First-principles data

| Crystal | Space group | System | Theory | Remark | Result |
|---|---|---|---|---|---|
| pair of neutral N and Cu atoms in vacuum | - | lowest-energy electronic solution found, head-on encounter, energy as E$_{CM}$ | scalar-relativistic MP2 | not checked against measurements | minimum interatomic separation R$_{min}$ in a collision at 1 eV 1.387 angstrom; minimum interatomic separation R$_{min}$ in a collision at 3 eV 1.299 angstrom; minimum interatomic separation R$_{min}$ in a collision at 10 eV 1.147 angstrom; minimum interatomic separation R$_{min}$ in a collision at 30 eV 0.959 angstrom; minimum interatomic separation R$_{min}$ in a collision at 100 eV 0.728 angstrom; minimum interatomic separation R$_{min}$ in a collision at 300 eV 0.544 angstrom |
| diamond cubic Si | Fd-3m | Ag on Si's site, net spin 1 μB at charge 0 and 2 μB at charge -1 | HISS | the spin is unsure | mass-weighted lattice relaxation ΔQ between the 0 and -1 charge states 1.68 amu^½ Å; maximum atomic displacement between charge states 0 and -1 0.12 angstrom |
| tin-doped HfO$_2$ in the polar Pca2_1 phase, Sn on 18.8% of cation sites | - | at zero stress, single quasirandom Hf$_{26}$Sn$_6$O$_{64}$ supercell without domain walls, tensor axes: 1 long axis, 3 along P (P = 0 in fluorite) | LDA | not checked against measurements | stress-form piezoelectric constant (e33) -2.01 C/m²; stress-form piezoelectric constant (e31) -2.39 C/m²; stress-form piezoelectric constant (e32) -1.62 C/m²; stress-form piezoelectric constant (e15) -0.35 C/m²; stress-form piezoelectric constant (e24) 0.45 C/m² |
| the aqueous reaction HF + SiF2(OH)(NHSiH3) → SiH3(NH2) + SiF3(OH) | - | undissociated molecules at 1 mol/L in pure water, no explicit solvent | ωB97M-V/C-PCM//B3LYP-D4 | checked against only a few measurements | ΔG at 25 °C -54.2 kJ mol⁻¹ |
| Ge (germanium) | - | N–O defect pair (N$_{Ge}$–O$_{i}$), ground-state configuration in each charge state | DD-r²SCAN | - | lowest principal elastic dipole moment at charge 0 (positive sign: defect expands the lattice) -11.3 eV; median of the three elastic dipole tensor eigenvalues for the defect with charge 0 (positive when the crystal tends to expand) -3.3 eV; largest principal value of the elastic dipole tensor in charge state 0 (positive for lattice expansion) 7.1 eV |
| gaseous Co(OAc)2 | - | name: bis(acetato)cobalt | ωB97X-D3(BJ) | - | Co–O distance (center to ligand) 2.024 angstrom; minimum O-Co-O angle 65 °; largest O–Co–O bond angle 136 ° |
| 4H-silicon carbide | P6$_3$mc | Mg–H defect pair (Mg$_{Si}$–H$_{i}$), 4H polytype, charge +1, spin 1, on the quasi-cubic site of Si, about Cs symmetry, nucleus: Si with 4 C at 1.85 to 1.88 Å, 1.85 Å from the atom with the most spin, mean of 2 alike | HSE06 | the isotropic part lacks core polarization | ²⁹Si A-tensor principal component of least magnitude 13.2 MHz; ²⁹Si principal hyperfine coupling constant (intermediate in magnitude) 13.3 MHz; largest-magnitude principal value of the ²⁹Si hyperfine tensor 13.9 MHz |
| ferroelectric lithium tantalate | - | W at the Li position (W$_{Li}$) | DD-RSH-CAM | - | d$_{min}$(W–O), q = +2 2.09 angstrom; off-centre displacement of the W atom at charge +2 0.23 angstrom; d$_{min}$(W–O), q = +1 2.11 angstrom; off-centre displacement of the W atom at charge +1 0.41 angstrom; d$_{min}$(W–O), q = -1 2.14 angstrom; off-centre displacement of the W atom at charge -1 0.49 angstrom |
| InGaZnO$_4$ in a low-density amorphous state at 5.53 g/cm³ | - | In atom (neighbours O at 2.04, 2.15, 2.17, 2.21 and 2.26 Å; nearest metal In at 3.07 Å; 4.82 Å from the defect) at an O vacancy (charge +1; the missing O was bonded to 1 In and 2 Ga; nearest metals Ga at 1.7 Å, In at 1.8 Å, Ga at 2.5 Å, Zn at 3.4 Å and In at 3.4 Å) | LAK on r²SCAN geometries | a learned potential made the glass; this form is never the stable one in HSE06 | l = 0 component of the spin population in the atom's PAW augmentation sphere 0.004 electrons; spin-up minus spin-down p occupancy of the atom's PAW sphere 0.004 electrons; spin-up minus spin-down d occupation in the atom's PAW sphere 0.001 electrons |
| gas-phase reaction SiF4(CO) → SiF4 + CO | - | - | PBE0-D3(BJ) | a ligand is only loosely held | d(Si-C) to the leaving ligand in the reactant 3.421 angstrom; sum of Wiberg-Mayer bond orders to the leaving ligand 0.03; net Bader charge on the leaving group in the reactant 0.01 e; unrelaxed electronic dissociation energy 8 kJ mol⁻¹ |
| gas-phase dipolar dissociation e⁻ + RuH(CO)$_4$ → RuH(CO)$_3$⁻ + CO⁺ + e⁻ | - | - | B2GP-PLYP-D3(BJ)//ωB97X-D3(BJ) | not checked against measurements | E$_{th}$ (thermochemical, 0 K) 12.98 eV |
| extra cobalt atom in porous organosilicate glass (SiCOH) with a 2:3 methyl-to-Si ratio | - | net charge +2, Fermi energy at midgap, cell average over ground-state sites | HSE06 on r²SCAN geometries | not checked against measurements; the glass is a bond-switching model | solution energy (atomic Co reference) -0.30 eV |
| In-Ga-Zn oxide (amorphous, 2:1:3 metal atomic ratio) | - | In atom (neighbours O at 2.09, 2.13, 2.20, 2.23, 2.25 and 2.38 Å; nearest metal Zn at 2.89 Å; 3.42 Å from the defect) at an O vacancy (charge +1; the missing O was bonded to 2 In and 2 Zn; nearest metals Zn at 2.0 Å, In at 2.1 Å, In at 2.4 Å, Zn at 2.8 Å and In at 3.4 Å) | r²SCAN | a learned potential made the glass; it may ionize in a larger cell; this form is never the stable one in HSE06 | l = 0 component of the spin population in the atom's PAW augmentation sphere 0.004 electrons; spin-up minus spin-down p occupancy of the atom's PAW sphere 0.001 electrons; spin-up minus spin-down d occupation in the atom's PAW sphere 0.000 electrons |
| c-boron nitride | - | P at the B position (P$_{B}$), defect charge +2, concentration 1e20 cm⁻³, carrier-phonon scattering not included | PBEsol (partly with r²SCAN force constants) + T-matrix and Boltzmann transport | the same calculation in r2SCAN missed its lab check on dopants that give free carriers; the defect's scattering is probably a little low | mode-averaged phonon-defect scattering rate at 3 THz with only the interatomic force constants (IFCs) perturbed 0.012 ns⁻¹; mode-averaged phonon-defect scattering rate at 4 THz with only the interatomic force constants (IFCs) perturbed 0.042 ns⁻¹; mode-averaged phonon-defect scattering rate at 6 THz with only the interatomic force constants (IFCs) perturbed 0.25 ns⁻¹; mode-averaged phonon-defect scattering rate at 8 THz with only the interatomic force constants (IFCs) perturbed 0.80 ns⁻¹; mode-averaged phonon-defect scattering rate at 12 THz with only the interatomic force constants (IFCs) perturbed 3.6 ns⁻¹; mode-averaged phonon-defect scattering rate at 16 THz with only the interatomic force constants (IFCs) perturbed 16 ns⁻¹ |
| SrPdSi | P2$_1$3 | crystal structure from r2SCAN | r²SCAN with spin–orbit coupling + Boltzmann transport with a constant mean free path | not checked against measurements | relative resistivity change in a transverse magnetic field (orbital effect, averaged over three axes, B times mean free path of 100 T nm) 1.2 %; relative resistivity change in a transverse magnetic field (orbital effect, averaged over three axes, B times mean free path of 1000 T nm) 46 %; longitudinal orbital MR ratio [ρ(B) − ρ(0)]/ρ(0) at Bℓ = 100 T nm, three-axis mean 0.33 %; longitudinal orbital MR ratio [ρ(B) − ρ(0)]/ρ(0) at Bℓ = 1000 T nm, three-axis mean 5.0 % |
| isolated Ru adatom at the A-type step (square microfacet) of Ru(0001), with every third edge site occupied by Sb | - | - | RPBE | the same calculation in r2SCAN+rVV10 missed its lab check on barriers; the adatom is metastable, as it's lower once it enters or rearranges the surface; functionals disagree on its spin; the added element's arrangement is assumed | hop barrier on the terrace at the top of the step 0.688 eV; barrier to adatom hopping along the ascending step edge, on the lower terrace side 1.414 eV; energy barrier for an adatom at the upper step edge to hop down to the lower terrace 0.801 eV; Schwoebel barrier for hopping over the step edge (descent saddle less terrace saddle) 0.376 eV; push-out barrier for step descent, from the upper edge 0.393 eV; saddle-point energy for step descent by exchange relative to the terrace-diffusion saddle point -0.032 eV |
| solid W(C8H10NO)2O2 (C8H10NO has SMILES CC(C)([O-])c1ccccn1) | - | molecular solid, SG Pbca, 8 f.u./cell | r²SCAN-D4//rev-vdW-DF2 | the same calculation in rev-vdW-DF2 missed its lab check on differences between like compounds | electronic energy change on sublimation (no vibrational terms) 170.6 kJ mol⁻¹; estimated sublimation enthalpy ΔH$_{sub}$ at 298 K (static ΔE$_{sub}$ − 2RT) 165.7 kJ mol⁻¹; static sublimation energy (D4 dispersion term only) 75.3 kJ mol⁻¹ |
| an isolated pair of neutral Kr and Sn atoms | - | lowest electronic state found | scalar-relativistic r²SCAN | - | energy of the next electron configuration found above the lowest at 3 Å separation 0.68 eV; energy of the next electron configuration found above the lowest at 3.25 Å separation 0.40 eV |
| pair of neutral Co and La atoms in vacuum | - | zero of energy at infinitely separated atoms, lowest electronic state obtained | scalar-relativistic PBE0 | not checked against measurements | interaction energy at a separation of 0.7 Å 677.3 eV; interaction energy at a separation of 0.8 Å 396.1 eV; interaction energy at a separation of 0.9 Å 229.8 eV; interaction energy at a separation of 1 Å 133.5 eV; interaction energy at a separation of 1.1 Å 78.00 eV; interaction energy at a separation of 1.2 Å 45.39 eV |
| initially bare Mo(110), after adsorbing 28.6 H per nm² | - | reaction H(g) → H(surface), 0.84 nm² cell | rev-vdW-DF2//r²SCAN+rVV10 | r2SCAN+rVV10 missed its lab check; a rebuilt layer, which a real surface needn't reach | mean energy change of the reaction on going from zero to this coverage -2.72 eV |
| hydroxylated ($\bar{1}$11) surface of monoclinic HfO$_2$ with 2.3 terminal and 2.3 bridging OH groups per nm² | - | Cl atom (bonded to Hf of the surface) of reacted HCl (split into Cl (on Hf) and H (on O)), areal coverage of 0.76 per square nanometer | HSE06 ΔSCF on r²SCAN+rVV10 geometries | its lab check passed, but had no case like this; other products may be lower | E$_B$(Cl 2p3/2) (adsorbate-free surface E$_{vac}$ = 0, calibrated to one experimental line) 202.85 eV |
| NBr$_2$⁺ formation from gas-phase NBr$_3$ (e⁻ + NBr$_3$ → NBr$_2$⁺ + Br + 2e⁻) | - | - | ωB97M-V//ωB97X-D3(BJ) | not checked against measurements | E$_{th}$ (thermochemical, 0 K) 10.70 eV |
| Ti at the Ir(111)/α-quartz SiO$_2$(0001) coincidence interface with O-terminated SiO$_2$ | - | solute coverage 1 atom per 0.83 nm², 13:4 coincidence cell, 13.9° rotation, SiO$_2$ strained -0.4% and -0.4% | r²SCAN | not checked against measurements; an idealized interface, with no sites tried inside the SiO2; the partner has distorted | ΔE$_{seg}$ for the most stable segregation site, bulk Ir substitutional reference (negative = attractive) -2.92 eV |
| Al$_3$Sc (scandium trialuminide) | Pm$\bar{3}$m | tantalum on an aluminum site at an antiphase domain boundary lying on (111), displacement vector 1/2[1$\bar{1}$0], relative to its bulk site | PBEsol on rescaled r²SCAN geometries (VASP) | not checked against measurements | site energy at 1.1 Å from the fault center with 8 Al and 4 Sc neighbors -0.174 eV; site energy at 1.1 Å from the fault center with 9 Al and 3 Sc neighbors -1.291 eV |